DFT results

Within mBEEF, Mn₂Li₄Br₇Cl (space group P1) (close pair) (remark: doubtful: it includes the strain energy of another functional's geometry) is found to have a defect pairing energy (negative when pairing is favourable) of 0.008 eV.